Calculations on a tetragonal-phase (P4mm) BaTiO3 (001) capacitor with a SrO-ended SrRuO3(001) lower electrode and an Ir(001) upper electrode, shorted (17 cation planes thick, ending in TiO2, cubic perovskite SrRuO3 and fcc Ir strained to fit the film, abrupt single-domain model) with r2SCAN+rVV10 (remark: not checked against measurements) yield a lower principal strain of the bottom electrode to fit the film (positive if tensile) of 1.2 %, a higher principal strain of the bottom electrode to fit the film (positive if tensile) of 1.2 %, a lower principal strain of the top electrode to fit the film (positive if tensile) of 3.1 % and a higher principal strain of the top electrode to fit the film (positive if tensile) of 3.1 %.